Calculations on Li₃TlZn₄F₁₂ in #204 with r2SCAN yield an E(VB) − E(VB−1) of 1.12 eV.